DFT results

With DFT-PBEsol, we obtain for CaIn2Ir4Ge4 [I-42m] a softest optical mode frequency at q = 0 (negative if unstable) of 63.80 cm-1.
Calculations on Ni_i (q = 0) in tetragonal Ni5GaSe8 [I-4m2] (28-atom simulation cell) with DFT (r2SCAN) yield a density of states within about 0.4 eV of the Fermi energy of 0.632 states/eV per atom.
With MEAM (force field), we obtain for orthorhombic Pt5Al [Cmmm] a softest optical mode frequency at q = 0 (negative if unstable) of 105.8 cm-1.
Calculations on TaW2 [C2/m] with OFR2 yield a density of states within about 0.2 eV of the Fermi energy of 0.420 states/eV per atom.
With DFT (r2SCAN), we obtain for trigonal Sc2Pd3Al(10-10) [P-3m1] (7.8 Å slab) a density of states within about 0.2 eV of the Fermi energy of 0.616 states/eV per atom.
Calculations on hexagonal Zr3Au3Cu2(10-10) [P-62m] (17.8 Å slab) with r2SCAN+D3(BJ)-ATM yield a density of states within about 0.2 eV of the Fermi energy of 0.867 states/eV per atom.
Calculations on rhombohedral BaPd2Bi3 [R-3m] with DFT (r2SCAN) yield an a-axis length of 8.780 Å and a c-axis length of 16.54 Å.
With r2SCAN-L, we obtain for tetragonal NaAg2Cl3(110) [I4/mmm] (11.0 Å slab) an IP of 5.54 eV.
Calculations on a neutral F vacancy in Fr5HF4 [I4/m] (30-atom cell) with DFT (r2SCAN) yield a net spin magnetisation per cell of 1 Bohr magnetons and a maximum site-projected spin moment of 0.023 Bohr magnetons.
Calculations on orthorhombic CuNiSbS3(010) [P212121] (3.7 Å slab) with PET-OMat-S (machine-learned potential) yield a surface formation energy of 0.43 J/m^2.
Calculations on tetragonal Ir3RhCo4Al8 [P4/mmm] with DFT-PBEsol yield a volume per atom of 12.4 Å^3/atom.
Calculations on a neutral Cl interstitial in VH4O2Cl2 [C2/m] (45-atom cell, from the pure elements) with DFT (r2SCAN) (remark: not the ground state) yield a formation energy E_f of -0.60 eV.
Calculations on MnAgIn2Se3S [Cm] with MACE-MPA-0 (machine-learned potential) yield a polycrystalline shear modulus in the Voigt-Reuss-Hill approximation of 7.64 GPa, a Young's modulus (Voigt–Reuss–Hill average) of 21.46 GPa, a maximum phonon frequency at Γ (simulation cell) of 280.6 cm-1, a MnAgIn2Se4–MnAgIn2S4 mixing energy (I-42m endmembers as reference) of 3.267 meV atom⁻¹, a Voigt-Reuss-Hill Poisson ratio ν_VRH of 0.405 and a longitudinal sound velocity vl (polycrystalline) of 3.111 km s⁻¹.
With DFT (r2SCAN), we obtain for Pb_In in orthorhombic InGa2N3 [Pmn21] (1 out of 4) (remark: doubtful) a net spin magnetisation per cell of 0.124 Bohr magnetons and a maximum site-projected spin moment of 0.030 Bohr magnetons.
With DFT (r2SCAN), we obtain for Rh_Ga in tetragonal Ga2S2Te [I41md] (1 out of 16) an a-axis length of 7.234 Å, a c-axis length of 10.05 Å, a ⟨d⟩ from the doped site to its 4 NNs of 2.421 Å and a change in cell volume per atom of 0.871 %.
With SG4, we obtain for the (010) surface of Zr2FeSi2 [C2/m] (3.9 Å film) a density of states within about 0.2 eV of the Fermi energy of 1.036 states/eV per atom.